perovskite SrTiO3 with 1 Y_Ti and 1 Nb_Ti substitutions in 8 formula units, most favorable arrangement found, cell and ions relaxed, space group P1, referred to pseudo-cubic axes a ≤ b ≤ c by PBEsol on r²SCAN+rVV10 geometries (remark: not checked against measurements) => mean Born effective charge of Nb along a 6.34 e, mean Born effective charge of Nb along b 7.31 e, mean Born effective charge of Nb along c 7.26 e, mean Born effective charge of Y along a 4.68 e, mean Born effective charge of Y along b 4.83 e, mean Born effective charge of Y along c 4.84 e
HfN (Fm-3m, cubic), Si randomly substituted for Hf, Hf-site fraction 12%, overall site fraction 5.8/100 by DFT-PBEsol => density 13.1 g/cm³, volume change from the perfect crystal with as many sites (uncertain by 0.5 points or more) -1.7 %
purple plague (AuAl2) (Fm-3m, cubic) by RPBE (remark: not checked against measurements) => ballistic conductance per area (across the (001) plane) 0.729 ×10¹⁵ S/m², ballistic conductance per area (across the (110) plane) 0.702 ×10¹⁵ S/m², ballistic conductance per area (across the (111) plane) 0.743 ×10¹⁵ S/m², ballistic conductance per area (mean over all planes) 0.726 ×10¹⁵ S/m²
NiAl (Pm-3m), 0.2 at.% excess Al by PBEsol + dilute-defect thermodynamics (remark: the same calculation in r2SCAN missed its lab check on diffusion in compounds) => effective activation energy at 300 °C of diffusion by the Al vacancy, formation plus migration 3.89 eV, effective activation energy at 300 °C of diffusion by the Ni vacancy, formation plus migration 2.67 eV, effective activation energy at 300 °C of diffusion by the Al antisite-vacancy pair, formation plus migration 3.00 eV, effective activation energy at 300 °C of diffusion by the Ni antisite-vacancy pair, formation plus migration 5.86 eV, effective activation energy at 300 °C of diffusion by the Ni interstitial, formation plus migration 4.76 eV
gaseous InCl(NMe3), name: chloro(trimethylamine)indium by B2GP-PLYP-D3(BJ)//ωB97X-D3(BJ) (remark: not checked against measurements) => vertical ionization energy 8.15 eV, adiabatic ionization energy 7.79 eV, adiabatic electron affinity 0.09 eV, anion vertical detachment energy 0.19 eV
Ni5Al3 (Cmmm, orthorhombic), V_Al, the 2b Al site, with the a axis shorter than b by PBEsol + defect scattering theory (remark: not checked against measurements) => residual resistivity in the dilute limit (averaged over directions) 12.3 μΩ cm per at.%
boron-doped zinc blende GaN, 4.17 at.% on the cation sublattice, σ = 0, single SQS configuration, Ga46B2N48 by DFT-r2SCAN (remark: not checked against measurements) => energy relative to the wurtzite phase 11.2 meV per formula unit
the gas-phase oxidative addition Mo(CH2CHCH2)Cp(CO) + H2 → MoH2(CH2CHCH2)Cp(CO) by PBE0-D3(BJ)//ωB97X-D3(BJ) (remark: the same calculation in ωB97M-V missed its lab check on transition metals' reaction enthalpies) => reaction enthalpy at 298 K -99.9 kJ/mol